Calculated properties

With PBEsol, we obtain for a 2D sheet of TiSe2 (strained -3% along both in-plane axes) a work function of 5.3 eV.
Calculations on Hf2ZrGeO8 in C2/m with PBEsol yield a lattice constant a of 12.38 Å, a lattice constant b of 3.459 Å, a lattice constant c of 5.915 Å, a density of 8.593 g/cm³, a mean distance to the nearest neighbour of 2.031 Å and a β of the conventional cell of 98.08 °.
Calculations on ordered Mg0.5Zn0.5O in P3m1 with PBE yield an electron effective mass of 0.28 m_e.
Calculations on a 2D sheet of MoSe2 (with the lattice vectors of MoS2) with r²SCAN+rVV10+SOC yield a lowest optical phonon at the zone centre (negative if imaginary) of 172.3 cm⁻¹.
With LDA, we obtain for OsRh3B8 in Amm2 (-1.6% biaxial strain in the (001) plane) a density of states within about 0.4 eV of the Fermi level of 0.417 states/eV per atom, an energy relative to the unstrained cell of 8.770 meV/atom and a mean in-plane stress, positive in tension of -10.19 GPa.
With PET-OMAD-S (machine-learned potential), we obtain for InAu2Sb3 in P3m1 (remark: without LO-TO splitting) a highest zone-center phonon of 169 cm-1.
Calculations on Cu2NCl in C2 with HSE06 yield a calculated band gap of 0.0 eV.
Calculations on WAlN2 in P3m1 (biaxial ε_∥ = +3%, (0001) plane) with r2SCAN yield a density of states within about 0.2 eV of the Fermi level of 0.715 states/eV per atom and a mean Fermi velocity of 2.243 10⁵ m/s.